Computed values

hexagonal GaN, V_Ga-Si_Ga complex, charge -1, C1 symmetry, local vibrational mode: the highest of 6 found about its light atoms, mainly a stretch of N-Si
functional: r²SCAN
remark: the defect has a further local mode, which wasn't calculated
fractional contribution to the kinetic energy of the mode from one nitrogen atom located 1.69 Å from the defect silicon: 0.72
KE(defect Si)/KE(mode): 0.24
tilt of the defect Si atom's oscillation direction away from the c-axis: 68 deg